| Compound | Space group | Theory | Result |
|---|---|---|---|
| Cs2SiOS2 | P-1, triclinic | r2SCAN+rVV10 shifted to the HSE06 gap | principal refractive index at 589 nm (30° from a) 1.78; n (λ = 589 nm, E at 17° to c) 1.82; refractive index for 589 nm light polarised at an angle of 31° to the b-axis 1.93 |
| BaCeCu2Cl8 | P-3, trigonal | r2SCAN+rVV10 shifted to the HSE06 gap | ordinary index no at 589 nm (E ⊥ c) 1.75; refractive index along the c axis at 589 nm 2.95 |